First-principles data

When a two-dimensional (2D) nanosheet of ScTaO4 in P2/m (2 layers) is calculated with TASK, the theoretical bandgap energy is 4.7 eV.

When Ge substituting for Pd in δ-Pd2Al3 in P-3m1 (5.56% Ge) is calculated with r²SCAN, the cell parameter a is 4.233 Å, the c is 5.157 Å, the mean dopant-site bond length (CN = 11) is 2.769 Å and the change in average atomic volume is 0.686 %.

When Na substituting for Ga (site 2 of 2) in monoclinic Ga2S3 in Cc (1 in 12) is calculated with PBEsol, the substitution energy E_sub is 0.8 eV.

When a platinum-for-silver substitution (Pt_{Ag}) (next to 3 Te) in ordered RbAgSe0.5Te0.5 in P-6m2 (1 in 8) is calculated with r²SCAN (remark: doubtful: the moment doesn't fit the electron count, so bands are partly filled on this k-mesh), the total spin magnetic moment of the cell is 0.556 μB and the largest local magnetic moment (spin contribution) is 0.182 μB.

We ran PBEsol on TiNb2V in F-43m and found that its frequency of the lowest Γ-point optical mode (negative values denote imaginary frequencies) is 112.0 cm⁻¹.

We ran LDA on Sc2CoGa (110) in Fm-3m (9.0 Å film) (remark: not the ground state) and found that its total magnetic moment per atom is 0.0 Bohr magnetons per atom.

When MoFe2Pt3 (101) in P4/mmm (10.5 Å film) is calculated with PBEsol, the theoretical bandgap energy is 0.0 eV.

We ran HSE06 on the (101) surface of Lu2BiO2 in I4/mmm (10.9 Å film) (remark: doubtful) and found that its work function Φ is 2.5 eV.

When a nitrogen-for-oxygen substitution (N_{O}) (site 3 of 8) in Ti3SeO8 in P1 (1 in 24) is calculated with PBEsol (remark: doubtful), the theoretical largest energy gap near the Fermi level is 1.131 eV.

When the (11-20) surface of CoAs2O6 in P-31m (9.6 Å film) is calculated with LDA+U (remark: not the ground state), the largest local magnetic moment (spin contribution) is 2.744 μB.

We ran PET-MAD-S 1.6 (machine-learned potential) on TaIr2Cu in I4/mmm and found that its atomic volume is 15 A^3/atom.

We ran HISS on a neutral nitrogen interstitial defect (N_{i}) in Ba2AuIn3Al4 in P-4m2 (30-atom cell) and found that its DOS within ~0.4 eV of E_F is 0.280 states/eV per atom.